Simulation summary

* dipolar dissociation (DD) channel e + C6F14 → F⁻ + [CF3CFCF2CF2CF2CF3]⁺ + e (gas phase, rearranged cation), parent molecule: perfluorohexane: PBE0-D3(BJ)//ωB97X-D3(BJ) (remark: not checked against measurements) thermochemical threshold energy at 0 K 10.94 eV
* gas-phase ion-pair formation e⁻ + Mo(NtBu)2Br2 → Mo(NtBu)Br2⁻ + NtBu⁺ (rearranged) + e⁻: B2GP-PLYP-D3(BJ)//ωB97X-D3(BJ) (remark: not checked against measurements; the double hybrid and the other functionals disagree; a ground state's spin is unsure) thermochemical threshold energy at 0 K 9.70 eV
* gas-phase dissociative electron attachment e⁻ + Co(MeCp)H → CoH + MeCp⁻: ωB97M-V//ωB97X-D3(BJ) (remark: not checked against measurements) thermochemical threshold energy at 0 K 1.51 eV
* Ag⁻ + PF3 channel in DEA to Ag(PF3) in the gas phase: PBE0-D3(BJ)//ωB97X-D3(BJ) (remark: not checked against measurements) thermochemical threshold energy at 0 K -0.99 eV
* OH⁻ formation from gaseous LaO(OH) by electron-induced ion-pair dissociation, leaving LaO⁺: ωB97M-V//ωB97X-D3(BJ) (remark: not checked against measurements) thermochemical threshold energy at 0 K 8.20 eV
* gas-phase dissociative ionization e⁻ + C4F10 → n-C4F9 + F⁺ + 2 e⁻, parent molecule: decafluorobutane: r2SCAN-D4//ωB97X-D3(BJ) thermochemical threshold energy at 0 K 22.66 eV
* gas-phase dissociative electron attachment e⁻ + Hacnac → CH3C(O)CHC(CH3)NH + CH3⁻, parent molecule: 4-methylamino-3-penten-2-one: B2GP-PLYP-D3(BJ)//ωB97X-D3(BJ) (remark: not checked against measurements) thermochemical threshold energy at 0 K 3.45 eV
* gas-phase dissociative ionization e⁻ + ZrCl4(py) → ZrCl3(py) + Cl⁺ + 2 e⁻, py: pyridine: B2GP-PLYP-D3(BJ)//ωB97X-D3(BJ) (remark: not checked against measurements) thermochemical threshold energy at 0 K 17.64 eV
* formation of the NH2⁺/RuF3⁻ ion pair in electron collisions with free RuF3(NH2) molecules: B2GP-PLYP-D3(BJ)//ωB97X-D3(BJ) (remark: not checked against measurements; a ground state's spin is unsure) thermochemical threshold energy at 0 K 10.46 eV
* gas-phase dissociative electron attachment e⁻ + GaMe(O2CH) → Ga(O2CH)⁻ (rearranged) + CH3: B2GP-PLYP-D3(BJ)//ωB97X-D3(BJ) (remark: not checked against measurements) thermochemical threshold energy at 0 K 0.92 eV
* gas-phase dissociative ionization e⁻ + Ti(NMe2)4 → Ti(NMe2)3 + NMe2⁺ + 2 e⁻: PBE0-D3(BJ)//ωB97X-D3(BJ) (remark: not checked against measurements; a ground state's spin is unsure; the ion is taken intact, though it has a lower isomer) thermochemical threshold energy at 0 K 11.94 eV
* gas-phase dissociative ionization e⁻ + Zr(CH2Ph)Cl3 → ZrCl3 + CH2Ph⁺ + 2 e⁻: ωB97M-V//ωB97X-D3(BJ) (remark: not checked against measurements) thermochemical threshold energy at 0 K 9.87 eV
* process e⁻ + YCl3(C2H4) → YCl3⁻ + C2H4 (DEA, gas phase): PBE0-D3(BJ)//ωB97X-D3(BJ) (remark: not checked against measurements) thermochemical threshold energy at 0 K -0.74 eV
* gas-phase dissociative electron attachment e⁻ + RhCp(CO) → Rh(CO) + Cp⁻: ωB97M-V//ωB97X-D3(BJ) (remark: not checked against measurements; unsure, as CCSD(T) disagrees; a ground state's spin is unsure) thermochemical threshold energy at 0 K 1.06 eV
* gas-phase dissociative electron attachment e⁻ + GeEt2Cl2 → GeEt2Cl + Cl⁻: ωB97M-V//ωB97X-D3(BJ) (remark: not checked against measurements) thermochemical threshold energy at 0 K 0.73 eV
* electron-impact dissociative attachment of GeCl2I2 gas forming GeCl2I and I⁻: r2SCAN-D4//ωB97X-D3(BJ) (remark: not checked against measurements) thermochemical threshold energy at 0 K -0.68 eV